1. Pb2MnO2Cl2 in I4/mmm: DFT-r2SCAN net moment 0.7 μB/atom
2. BeCd2ZnTe4 in R3m: rVV10+U hole mass (harmonic mean over directions) 0.200 m_e